First-principles data

Q: What does r2SCAN, averaged at 300 K, over all directions give for monoclinic Ag$_2$Zn$_2$SiO$_5$ (space group C2)?
A: The mean hole effective mass m$_h$* is 5.93 m₀.

Task: estimate the the Boltzmann equation for a metal (on r2SCAN's electron-phonon coupling, with PBEsol's spin-orbit correction) result for tetragonal TaMo$_3$ (space group P4/mmm) (spin-orbit: if heavy).
Answer: resistivity due to phonon scattering at 300 K, calculated with the r2SCAN functional and any correction for spin-orbit interaction 4.97 uOhm cm, minimum over directions of the phonon-limited resistivity ρ at 300 K (r2SCAN, with SOC correction if any) 4.87 uOhm cm, r2SCAN electrical resistivity anisotropy ratio (max/min, including any SOC correction) 1.03, electron MFP at 300 K (r²SCAN, incl. SOC correction if any) 18.3 nm, electron Drude lifetime τ$_D$ at T = 300 K from r2SCAN, with spin–orbit correction if any 18.8 fs and r2SCAN square-wire resistivity ρ (w = 8 nm, T = 300 K, any SOC correction included) 15.8 uOhm cm

Task: estimate the DFT-r2SCAN result for melilite-type Na$_2$LiBe$_2$F$_7$.
Answer: ΔH$_f$ -3.31 eV atom⁻¹

Task: estimate the r2SCAN+rVV10 result for orthorhombic BiSbSe$_3$ (space group Pnma).
Answer: crystal density 6.72 g/cm^3, energy relative to competing phases 5 meV atom⁻¹ and atomisation energy per atom 3.03 eV atom⁻¹